First-principles data

formula, case, method, remark, vacuum-level shift upon adsorption (vs. the adsorbate-free surface) [eV]
clean (001)-oriented monoclinic HfO2 surface, "intact adsorbed BF3, adsorbed at a surface density of 0.95 × 10¹⁴ per cm²", r2SCAN on r2SCAN+rVV10 geometries, "the surface is metastable, as it has a lower form; partly dissociated, with a bond stretched by over 18%; at best metastable, as a reacted form is lower; a bond of the surface opens", 0.63